Calculated properties

formula; system; functional; remark; result
gas-phase dissociation MoO2Cl(OMe)⁻ → MoOCl(OMe)⁻ + O; -; ωB97M-V//ωB97X-D3(BJ); "not checked against measurements; unsure, as CCSD(T) disagrees"; 0 K dissociation energy 6.52 eV
regular Ge-O bond near the interface of GeO2 on Ge(001); 1.4 Å into the amorphous GeO2 from interface 1, total charge 0, reaction: Ge-O + HF → Ge-F + H-O; HISS + transition-state theory with a kT/h prefactor; "one path at one site in one model; may include a change elsewhere in the stack; the reactants have a lower arrangement; not checked against measurements"; "decadic logarithm of the forward rate constant in 1/s, corrected for zero-point energy, at 125 °C 5.2; decadic logarithm of the forward rate constant in 1/s, corrected for zero-point energy, at 400 °C 8.6"